Simulation summary

1. BaCoP<sub>2</sub>O<sub>7</sub> (space group P-1, #2): r2SCAN+U C<sub>11</sub> 179 GPa, C<sub>12</sub> 38.1 GPa, C<sub>13</sub> 46.7 GPa, C<sub>22</sub> 67.7 GPa, C<sub>23</sub> 28.4 GPa, C<sub>33</sub> 139 GPa